First-principles data

gaseous HfHCl3 / PBE0-D3(BJ) / Hf-H bond length (central atom to ligand) 1.811 Å / Hf-Cl bond length (central atom to ligand) 2.302 Å / IAO partial charge of the central Hf atom 1.22 e / atoms-in-molecules (AIM) charge of the central Hf atom 2.36 e
gaseous HfH4, name: hafnium tetrahydride / ωB97X-D3(BJ) / hafnium–hydrogen distance (centre to ligand) 1.849 Å / smallest angle subtended at hafnium by two bonded hydrogen atoms 109 degrees / largest hydrogen–hafnium–hydrogen bond angle 110 degrees